Simulation summary

| Crystal | System | Theory | Remark | E_B(Ti 2p3/2) (E_F = 0, calibrated to one experimental line) [eV] |
|---|---|---|---|---|
| bare TiN(100) | surface Ti atom (bonded to 5 N, and to O of the adsorbate; 0.1 Å below the adsorbate-free surface's top heavy atom) beside intact adsorbed acetic acid, coverage 0.86 per nm² | PBEsol ΔSCF on r²SCAN+rVV10 geometries | its lab check passed, but had no case like this; its calibration, in a metal, may not carry over | 454.91 |
| bare (001) surface of C54-TiSi2 | surface Ti atom (bonded to 7 Si, and to Cl of the adsorbate; 0.1 Å above the adsorbate-free surface's top heavy atom) beside reacted HCl (split into Cl (on Ti) and H (on Si and Ti)), surface coverage 0.64 nm⁻² | PBEsol ΔSCF on r²SCAN+rVV10 geometries | its lab check passed, but had no case like this; the thin slab distorts; the surface is metastable, as it has a lower form; includes a rearrangement of the slab; its calibration, in a metal, may not carry over; other products may be lower | 453.99 |